Simulation summary

monoclinic Al3As2Ga5Sb6 [Pm, monoclinic], substitutional C impurity at the As site (next to 2 Al and 2 Ga), site fraction 1/4 by r2SCAN meta-GGA => energy of substitution 2.75 eV
orthorhombic strontium calcium mercury phosphide SrCaHgP2 [Cmc21, orthorhombic], substitutional Ba impurity at the Sr site, site fraction 1/6 by MACE-MPA-0 (machine-learned potential) => energy of substitution 0.07 eV
cubic AlH6K2Li, substitutional Sr impurity at the K site, site fraction 1/8 by r2SCAN meta-GGA (remark: doubtful) => energy of substitution 0.41 eV
rhombohedral intermetallic Y4Zn3In [R-3m, rhombohedral], substitutional Hg impurity at the In site, site fraction 1/4 by r2SCAN meta-GGA => energy of substitution 0.09 eV
cubic palladium ditelluride [Pa-3, cubic], substitutional S impurity at the Te site, site fraction 1/16 by DFT (PBEsol) (remark: doubtful: it includes the strain energy of another functional's geometry) => energy of substitution 0.52 eV
Y3Ag3Si2Ge [P31m], Sb substituting for Si, 1 in 6 by vdW-DF-C09 (remark: doubtful: it includes the strain energy of another functional's geometry) => energy of substitution -0.01 eV
monoclinic thorium indium lead telluride ThIn2PbTe4 [P2/m, monoclinic], substitutional Zn impurity at the In site (site 1 of 2), site fraction 1/8 by HSE06 hybrid DFT (remark: doubtful: it includes the strain energy of another functional's geometry) => energy of substitution 1.23 eV
fergusonite lutetium niobate [C2/c, monoclinic], substitutional Pt impurity at the Lu site, site fraction 1/4 by r2SCAN+rVV10 => energy of substitution 11.43 eV